With r2SCAN+rVV10 with HSE06 band edges, we obtain for TiO2(112) [I4_1/amd] on top of B1 HoN(100) (remark: 4f levels left out) a barrier height for holes going from TiO2 to HoN of -3.36 eV and a barrier height for electrons going from HoN to TiO2 of -0.59 eV. Calculations on P63/mmc MoSe2(0001) on Fm-3m BaF2(111) with r2SCAN+rVV10 with HSE06 band edges yield a barrier height for holes going from MoSe2 to BaF2 of 3.65 eV and a barrier height for electrons going from BaF2 to MoSe2 of -3.78 eV. Calculations on rhombohedral RbLaS2(0001) on top of trigonal Si3N4(10-10) with r2SCAN+rVV10 with HSE06 band edges yield a barrier height for holes going from RbLaS2 to Si3N4 of -0.82 eV and a barrier height for electrons going from Si3N4 to RbLaS2 of -3.53 eV. Calculations on SiO2(001) [P4_12_12] on top of triclinic Ca2V2O7(100) with r2SCAN+rVV10 with HSE06 band edges yield a barrier height for holes going from SiO2 to Ca2V2O7 of -0.48 eV and a barrier height for electrons going from Ca2V2O7 to SiO2 of 2.56 eV. Calculations on orthorhombic K2SO4(001) on top of chalcopyrite CaGeN2(100) with r2SCAN+rVV10 with HSE06 band edges yield a barrier height for holes going from K2SO4 to CaGeN2 of -2.53 eV and a barrier height for electrons going from CaGeN2 to K2SO4 of 1.05 eV. Calculations on rhombohedral Ga2O3(10-11) on top of monoclinic MgWO4(010) with r2SCAN+rVV10 with HSE06 band edges yield a barrier height for holes going from Ga2O3 to MgWO4 of -0.03 eV and a barrier height for electrons going from MgWO4 to Ga2O3 of -0.21 eV. In the lab, the interface of Ge with GaP shows a valence band offset of 0.8 eV (Ge's edge is the higher, (110) face, amorphous Ge on GaP(110), photoemission). With HSE, we obtain for cubic GaP(110) on top of cubic Ge(110) a barrier height for holes going from GaP to Ge of -1.12 eV. Calculations on cubic Si(110) on top of trigonal Rb2PtC2(10-10) with r2SCAN+rVV10 with HSE06 band edges yield a barrier height for holes going from Si to Rb2PtC2 of -0.53 eV and a barrier height for electrons going from Rb2PtC2 to Si of -0.90 eV. With r2SCAN+rVV10 with HSE06 band edges, we obtain for R3m MoS2(0001) on P41212 SiO2(101) a barrier height for holes going from MoS2 to SiO2 of 3.72 eV and a barrier height for electrons going from SiO2 to MoS2 of -2.42 eV. Calculations on I-42d AgInS2(101) on I-42d CdSnP2(101), fit 2 with r2SCAN+rVV10 with HSE06 band edges (remark: this method missed its lab check) yield a barrier height for holes going from AgInS2 to CdSnP2 of -0.52 eV and a barrier height for electrons going from CdSnP2 to AgInS2 of -0.27 eV. Calculations on rhombohedral BaNiF6(10-10) on top of t-HfO2(001) with r2SCAN+rVV10 with HSE06 band edges yield a barrier height for holes going from BaNiF6 to HfO2 of -2.20 eV and a barrier height for electrons going from HfO2 to BaNiF6 of -4.52 eV. With r2SCAN+rVV10 with dielectric-dependent hybrid r2SCAN band edges, we obtain for chalcopyrite MgGeAs2(110) on top of tetragonal ZnGeAs2(110) (remark: not checked against measurements) a barrier height for holes going from MgGeAs2 to ZnGeAs2 of -0.43 eV and a barrier height for electrons going from ZnGeAs2 to MgGeAs2 of 0.28 eV. Calculations on P42/nmc HfO2(100) on P21/c SrBiO3(10-1) with r2SCAN+rVV10 with HSE06 band edges yield a barrier height for holes going from HfO2 to SrBiO3 of -2.01 eV and a barrier height for electrons going from SrBiO3 to HfO2 of 3.21 eV. With r2SCAN+rVV10 with HSE06 band edges, we obtain for rhombohedral Al2O3(01-12) on top of orthorhombic GdAlO3(110) (remark: 4f levels left out) a barrier height for holes going from Al2O3 to GdAlO3 of 0.08 eV and a barrier height for electrons going from GdAlO3 to Al2O3 of 1.44 eV. With r2SCAN+rVV10 with HSE06 band edges, we obtain for tetragonal Sr4As2O(101) on top of rhombohedral ZnSnF6(01-12) a barrier height for holes going from Sr4As2O to ZnSnF6 of 5.82 eV and a barrier height for electrons going from ZnSnF6 to Sr4As2O of 1.24 eV. With r2SCAN+rVV10 with HSE06 band edges, we obtain for hexagonal WSe2(0001) on top of tetragonal AgAlSe2(101) a barrier height for holes going from WSe2 to AgAlSe2 of 0.61 eV and a barrier height for electrons going from AgAlSe2 to WSe2 of -0.28 eV.